First-principles data

- bare Mo(110) surface, ordered monolayer of the phosphonic acid C2H7O3P (R-PO(OH)2 → RPO3H* + ½ H2, R = ethyl), 4.77 molecules per nm², 1 per cell: rev-vdW-DF2 (remark: this kind of calculation missed its lab check; such changes were mostly too negative) work function change upon coating -2.77 eV
- adsorbate-free TiN(100) versus a-Si3N4 with coverages of 4.3 NH2 nm⁻² and 4.3 NH nm⁻², initial uptake of RuO4 with no inhibitor, precursor at 10 Pa: transition-state theory on optB88-vdW//r²SCAN+rVV10 (no better than guessing on published processes) (remark: r2SCAN+rVV10 missed its lab check on sticking probabilities; first steps on ideal surfaces, not a film's selectivity; one patch of a glass that a learned potential made; the limits are for a further step that takes 1 s or no time; the slab has a lower form; this approach missed its lab check on selectivity; uptake on TiN(100) may be too high) lower limit of log10(uptake rate on TiN(100) / uptake rate on Si3N4) at 350 °C 6.7, upper end of the estimated range of log10 of the TiN(100)-to-Si3N4 uptake rate ratio at 350 °C 8.4
- diamond cubic Si [Fd-3m], V on Si's site, charge -1, 2 unpaired electrons: r2SCAN meta-GGA direction-independent on-site spring constant k of vanadium 12.2 eV/Å²
- amorphous 1:3:6 indium-gallium-zinc oxide, O atom (bonded to 2 Ga and 1 Zn; 3.45 Å from the defect) at an O vacancy (charge +2; the missing O was bonded to 1 In and 2 Zn; nearest metals In at 2.3 Å, Zn at 2.6 Å, Zn at 2.9 Å, Zn at 2.9 Å and Zn at 3.1 Å): LAK on r²SCAN geometries (remark: such values missed their lab check; a learned potential made the glass) oxygen-17 quadrupolar coupling C_Q 4.32 MHz
- amorphous InGaZnO4 generated with a cooling rate of 270 K/ps, O atom (bonded to 2 In and 2 Ga; 3.09 Å from the defect) at an O vacancy holding two H (charge +2; as one H on metal and a hydroxyl; the missing O was bonded to 2 In and 1 Ga; nearest metals Ga at 1.8 Å, In at 2.4 Å, Zn at 2.9 Å, In at 3.0 Å and In at 3.7 Å): r2SCAN meta-GGA (remark: not checked against measurements; a learned potential made the glass; without the cell's charged background, about 0.2 eV higher per unit of positive charge; with the core hole its sign may differ) ΔEB(O 1s, initial state) with respect to the pristine-film O average 0.53 eV, O 1s BE shift (initial state only, same atom, defective minus pristine) 0.08 eV
- Se + Cd system (two neutral atoms in free space), lowest electronic state found, relative to the separate atoms: scalar-relativistic Hartree-Fock (remark: not checked against measurements) energy relative to the separated atoms at R = 2.2 Å 0.462 eV, energy relative to the separated atoms at R = 2.4 Å -0.276 eV
- SiH2F2(ads) → SiHF2(ads) + H(ads) on Si-terminated TaSi2(10-12): r²SCAN+rVV10//rev-vdW-DF2 (remark: the same calculation in rev-vdW-DF2 missed its lab check) activation energy from the adsorbed reactant 0.11 eV, ETS relative to the gas-phase reactant -0.84 eV
- (-111) twin domain boundary in β-Ga2O3: r2SCAN meta-GGA (remark: not checked against measurements; the cut leaves faces that lie above the crystal's plain ones) W_sep (work of separation) 2.07 J/m2
- gas-phase DEA reaction SiCl2(NH2)2 + e⁻ → SiCl(NH2)2 + Cl⁻: r²SCAN-D4//ωB97X-D3(BJ) (remark: not checked against measurements) thermodynamic threshold energy at 0 K 1.24 eV
- Pt5ZnP [P4/mmm], r2SCAN structure: r²SCAN + spin-orbit coupling + Boltzmann transport with a constant mean free path (remark: the same calculation in r2SCAN missed its lab check) apparent charge-carrier density from the modulus of the mean Hall constant at 295 K 1.33 ×10²² cm⁻³, μ_Hall/ℓ (T = 295 K, MFP ℓ in nm) 2.88 cm² V⁻¹ s⁻¹
- Ta on W's site beside a vacancy of S in free-standing monolayer 2H-WS2: HSE06 hybrid DFT (remark: such values missed their lab check) trap level Et − Ev (+/0) -0.27 eV, donor ionization energy (+/0) 2.63 eV, (+1/0) transition level referenced to vacuum -6.38 eV, acceptor ionization energy (0/-) 0.65 eV, trap depth Ec − Et (0/-) 1.71 eV, (0/-1) transition level referenced to vacuum -5.46 eV
- initially bare α-MoO3(010) slab carrying 0.8 adsorbed HF per nm², reaction HF(g) → HF(surface, split or whole), 1.29 nm² cell: r²SCAN+rVV10 (remark: not checked against measurements; the slab may be too thin) ΔEr averaged over coverage from 0 to this value -0.31 eV
- amorphous GaZnO_x (Ga/Zn = 1/2), Zn atom (bonded to 4 O; 2.69 Å from the defect) at interstitial H (charge +1; as a hydroxyl; nearest metals Zn at 2.5 Å, Zn at 2.7 Å, Zn at 2.8 Å, Ga at 2.8 Å and Ga at 3.1 Å): r2SCAN meta-GGA (remark: not checked against measurements; a learned potential made the glass; includes a lasting rearrangement of the glass; without the cell's charged background, about 0.2 eV higher per unit of positive charge; with the core hole its sign may differ) ΔEB(Zn 1s, initial state) with respect to the pristine-film Zn average -0.28 eV, Zn 1s BE shift (initial state only, same atom, defective minus pristine) -0.01 eV
- the gas-phase dissociation SiMe(SH) → SiMe + SH: PBE0-D3(BJ)//ωB97X-D3(BJ) (remark: not checked against measurements) bond dissociation energy D_0 3.77 eV
- clean W(110) surface, one impact of a neutral 25 eV Cl atom, incident along the normal, aimed at a point 0.1 Å from the highest W atom, on a line that passes 0.10 Å from W at the top and 1.48 Å from W 2.1 Å below the top, slab at 0 K, at the moment of the greatest force on the projectile: r²SCAN molecular dynamics (remark: one trajectory, not a mean) force acting on the projectile 103.2 eV/Å, instantaneous distance of the projectile from the nearest tungsten atom 1.42 Å, projectile depth coordinate measured from the host's highest atom (positive into the solid) -1.39 Å, kinetic energy of the projectile 0.85 eV
- amorphous 1:3:2 indium-gallium-zinc oxide, O atom (bonded to 2 Ga and 1 Zn; 2.95 Å from the defect) at an O vacancy holding two H (charge 0; as two H on metals; the missing O was bonded to 2 Ga and 1 Zn; nearest metals Ga at 1.9 Å, Ga at 2.0 Å, Zn at 2.2 Å, Ga at 3.1 Å and Ga at 3.2 Å): LAK on r²SCAN geometries (remark: such values missed their lab check; a learned potential made the glass) oxygen-17 quadrupolar coupling C_Q 4.49 MHz
- the gas-phase dissociative electron attachment e⁻ + Co(O2CH)2 → Co(O2CH) + O2CH⁻: PBE0-D3(BJ)//ωB97X-D3(BJ) (remark: not checked against measurements) thermodynamic threshold energy at 0 K 1.40 eV
- amorphous In-Zn oxide (In:Zn = 1:3), In atom (with a share of the trapped electrons; neighbours O at 2.08, 2.16 and 2.20 Å; nearest metal Zn at 2.57 Å; 4.0 Å from the defect) at interstitial H (charge -1; as a hydroxyl; nearest metals Zn at 2.2 Å, Zn at 2.3 Å, Zn at 2.4 Å, Zn at 2.6 Å and In at 2.8 Å): r2SCAN meta-GGA (remark: not checked against measurements; a learned potential made the glass; it may ionize in a larger cell; metals trap two of the electrons, and in HSE06 such forms are almost never as stable as charge +1; without the cell's charged background, about 0.2 eV higher per unit of positive charge; with the core hole its sign may differ) ΔEB(In 1s, initial state) with respect to the pristine-film In average 0.00 eV, In 1s BE shift (initial state only, same atom, defective minus pristine) -0.13 eV
- Ni-site Cu at the [1-10] symmetric tilt Σ3 (111) grain boundary in CsCl-type NiAl, one solute atom per 0.57 nm²: r2SCAN meta-GGA (remark: not checked against measurements) energy change on moving the solute from a substitutional site in bulk NiAl to the most stable segregation site -0.21 eV
- aqueous conversion of [Ti(C4H5NO4)(OH)2(H2O)] (distorted octahedral, singlet, ligand bound by 1 amine N and 2 carboxyl O) to [TiO(C4H5NO4)(H2O)3] (pentagonal bipyramidal, singlet, ligand bound by 1 amine N and 2 carboxyl O), balanced by liquid water; ligand, in any protonation state: iminodiacetate: PBE0-D3(BJ)/SMD//B3LYP-D4 with no outer waters (remark: not checked against measurements) standard Gibbs energy difference (products − reactants) at 25 °C 22.7 kJ mol⁻¹
- hcp Cs, r2SCAN structure: LAK G/A (ballistic) across (0001) 0.236 ×10¹⁵ S/m², G/A (ballistic) across (10-10) 0.233 ×10¹⁵ S/m², G/A (ballistic) across (11-20) 0.239 ×10¹⁵ S/m², G/A (ballistic) across (10-11) 0.232 ×10¹⁵ S/m²
- atomic H adsorbed on Al-terminated RuAl(100) precovered with 13.0 F per nm², 1.07 nm² cell: r²SCAN+rVV10//rev-vdW-DF2 (remark: the same calculation in rev-vdW-DF2 missed its lab check on clean surfaces; the surface itself rearranges) formation energy referenced to gas-phase H2 -0.54 eV, adsorption energy relative to that on the clean surface (positive = destabilized) -0.44 eV
- YPb3 [Pm-3m], r2SCAN structure: HSE06 hybrid DFT G/A (ballistic) across (001) 0.760 ×10¹⁵ S/m², G/A (ballistic) across (110) 0.736 ×10¹⁵ S/m², G/A (ballistic) across (111) 0.736 ×10¹⁵ S/m²
- (101) surface of α-cristobalite SiO2 with a single-silanol density of 4.9 nm⁻², Zr atom (in C7H13N2Zr; bonded to 2 N and 5 C, and to O of the surface) of the adsorbed product of the step O-Zr(C5H5)(NMe2)2* + NH3 → O-Zr(C5H5)(NH2)(NMe2)* + HNMe2 (earlier: ZrCp(NMe2)3 binds at O-H and loses NMe2 as HNMe2), coverage 0.61 per nm²: HSE06 ΔSCF on r²SCAN+rVV10 geometries (remark: its lab check passed, but had no case like this; its calibration, in a metal, may not carry over; the product may have lower forms; less sure for a transition metal in a compound) binding energy Eb of the zirconium 3d5/2 level with respect to the vacuum level of the surface without adsorbates (calibrated to one measured line) 186.44 eV
- amorphous 4:1:1 indium-gallium-zinc oxide, O atom (bonded to 4 In; 3.01 Å from the defect) at an O vacancy (charge +2; the missing O was bonded to 3 In and 1 Zn; nearest metals In at 2.4 Å, In at 2.4 Å, In at 2.5 Å, Zn at 2.5 Å and Zn at 3.2 Å): LAK on r²SCAN geometries (remark: such values missed their lab check; a learned potential made the glass) oxygen-17 quadrupolar coupling C_Q 0.74 MHz
- c-BP, Sb_P center: HSE06 hybrid DFT only stable charge state 0.00 e
- sapphire (Al2O3), V_O–H_i, charge -1, C1 symmetry, local vibrational mode: the 3rd highest of 3: PBEsol at r²SCAN's lattice wave number within the harmonic approximation 941 cm⁻¹
- the reaction CCHCH(O)CHCC* + O* → CCHCH(O)CCC* + OH* on Ru(10-11): rev-vdW-DF2 (remark: this method missed its lab check; the barrier may be too low, as DFT didn't follow the whole path) ΔE‡ from the separately adsorbed reactants 1.76 eV
- gas-phase dissociative electron attachment e⁻ + ZnMeI → ZnI⁻ + CH3: r²SCAN-D4//ωB97X-D3(BJ) (remark: not checked against measurements) thermodynamic threshold energy at 0 K 0.65 eV
- Pca21-phase HfO2 doped with 6.25% La and 3.12% Ce (cation-site basis) and containing 1.56% compensating O vacancies (O-site basis), stress-free, one quasi-random Hf29La2CeO63 cell, uniform polarization reversal through the tetragonal structure: DFT-LDA (remark: the same calculation in r2SCAN+rVV10 missed its lab check; the tetragonal structure is distorted; real films switch at far lower fields) intrinsic coercive field for forward switching, from the steepest slope of the energy path 21.0 MV/cm, Ec,int from the path's maximum slope, backward direction 8.9 MV/cm
- diamond (C), Co_C center, in its lowest form at each charge: r2SCAN meta-GGA diagonal component of the isotropic elastic dipole tensor, P11 = P22 = P33 (charge state +1, EF at VBM, positive for lattice expansion) 21.0 eV
- m-HfO2(001) between two Ti3AlC(001) contacts, added O atom (bonded to 6 Ti at 2.02 to 2.11 Å; 2.1 Å into the electrode from the electrode's outer plane) at O on C's site (2.1 Å into the electrode from the electrode's outer plane) in a stack: LAK ΔSCF on r²SCAN geometries (remark: atoms' shifts narrowly missed their lab check; one small model of the interface; the stack's own moments are left out) O 1s binding energy relative to the Fermi level, calibrated to one measured line 532.29 eV